formula & symmetry & method & wavenumber of the lowest-lying q = 0 optical phonon computed with an ML potential (negative for an unstable mode) [1/cm] & ω_max(Γ) (MLIP, no LO-TO splitting) [1/cm] & lowest vibrational wavenumber among modes that double the unit cell (machine-learned force field, negative when imaginary) [1/cm] & wavenumber of the largest imaginary mode from a machine-learned force field (written as negative, 0 if absent) [1/cm] & MLIP maximum phonon frequency [1/cm] & average vibrational frequency calculated with a machine-learned force field [1/cm] \\
\hline
Mg3VN2Se2 & Pca21 & PET-MAD, harmonic, on a structure that the potential relaxed and DFT didn't & 32 & 881 & 17 & 0 & 881 & 286 \\